Calculations on Fe₂Pt₃Co [P4/mmm, no. 123] with EAM (force field) yield a polycrystalline shear modulus in the Voigt-Reuss-Hill approximation of 60.10 GPa, an E_Hill of 165.2 GPa, an elastic tensor component C11 of 328.0 GPa, an elastic tensor component C12 of 151.1 GPa, an elastic tensor component C13 of 199.5 GPa and an elastic tensor component C33 of 234.6 GPa.

Calculations on Pd2S [P63/mmc] with PET-MAD-S 1.6 (machine-learned potential) yield a polycrystalline shear modulus in the Voigt-Reuss-Hill approximation of 30.17 GPa, an E_Hill of 84.63 GPa, an elastic tensor component C11 of 163.8 GPa, an elastic tensor component C12 of 126.2 GPa, an elastic tensor component C13 of 132.2 GPa and an elastic tensor component C33 of 212.1 GPa.

With PET-OMat-S (machine-learned potential), we obtain for ScCo₂Al₂ [I4/mmm, no. 139] a polycrystalline shear modulus in the Voigt-Reuss-Hill approximation of 33.23 GPa, an E_Hill of 90.69 GPa, an elastic tensor component C11 of 155.4 GPa, an elastic tensor component C12 of 88.27 GPa, an elastic tensor component C13 of 91.73 GPa and an elastic tensor component C33 of 150.8 GPa.

Calculations on ScCoBC [Pmm2, no. 25] (1/1 superlattice) with MACE-MPA-0 (machine-learned potential) yield a polycrystalline shear modulus in the Voigt-Reuss-Hill approximation of 70.53 GPa, an E_Hill of 180.2 GPa, a VRH Poisson's ratio of 0.277, a speed of sound (longitudinal, polycrystalline) of 6.930 km/s, a speed of sound (shear waves, polycrystal) of 3.847 km/s and a θD from the mean sound velocity of 573.0 K.

Calculations on Rh₂Cu₃Ni₃ [Pmmm, no. 47] (1/1 superlattice) with PET-OMat-S (machine-learned potential) yield a polycrystalline shear modulus in the Voigt-Reuss-Hill approximation of 66.92 GPa, an E_Hill of 178.8 GPa, a VRH Poisson's ratio of 0.336, a speed of sound (longitudinal, polycrystalline) of 5.243 km/s, a speed of sound (shear waves, polycrystal) of 2.608 km/s and a θD from the mean sound velocity of 379.8 K.

Calculations on Sr₄RhAu [P4/mmm, no. 123] (1/1 superlattice) with PET-OMat-S (machine-learned potential) yield a polycrystalline shear modulus in the Voigt-Reuss-Hill approximation of 9.63 GPa, an E_Hill of 25.94 GPa, a VRH Poisson's ratio of 0.347, a speed of sound (longitudinal, polycrystalline) of 2.844 km/s, a speed of sound (shear waves, polycrystal) of 1.375 km/s and a θD from the mean sound velocity of 140.2 K.

Calculations on Fe₂Co₂Ni₃Pd₃ [Pm, no. 6] (1/1 superlattice) with SevenNet-l3i5 (machine-learned potential) yield a polycrystalline shear modulus in the Voigt-Reuss-Hill approximation of 55.00 GPa, an E_Hill of 146.8 GPa, a VRH Poisson's ratio of 0.335, a speed of sound (longitudinal, polycrystalline) of 4.805 km/s, a speed of sound (shear waves, polycrystal) of 2.396 km/s and a θD from the mean sound velocity of 344.3 K.

With PBEsol, we obtain for SrAgBi [P6₃mc, no. 186] a polycrystalline shear modulus in the Voigt-Reuss-Hill approximation of 23.52 GPa, an E_Hill of 58.84 GPa, an elastic tensor component C11 of 96.61 GPa, an elastic tensor component C12 of 43.26 GPa, an elastic tensor component C13 of 27.82 GPa and an elastic tensor component C33 of 32.10 GPa.